When F_i in amorphous InGaZnO4 generated with a cooling rate of 270 K/ps (EF at the CBM, referenced to ½F2) is calculated with HSE06 (relaxed in HSE06) (remark: a learned potential made the glass; not checked against measurements), the standard deviation over sites of the formation energy (charge -1) is 0.26 eV.